PBEsol ΔSCF on r2SCAN+rVV10 geometries predicts that a surface O atom (bonded to Al, and to Si of the adsorbate; level with the adsorbate-free surface's top heavy atom) beside the adsorbed product of the step O-H* + SiH3(NiPr2) → O-SiH3* + HNiPr2 on hydroxylated α-Al2O3(0001), with 5.1 terminal OH and 5.1 bridging OH per nm² (coverage 0.73 per nm²) (remark: its lab check passed, but had no case like this; the product may have lower forms) has an O 1s core-level binding energy (CLBE, from the surface's pre-adsorption vacuum level, aligned to one measured peak) of 536.59 eV and an E_B(O 1s) − E_B(substrate O 1s) of 0.08 eV.